Calculations on CdPdTeO6 [P-31c] with r2SCAN+rVV10 yield a density of 6.66 g/cm³, an energy above competing phases of -47 meV/atom and a cohesive energy of 3.87 eV/atom.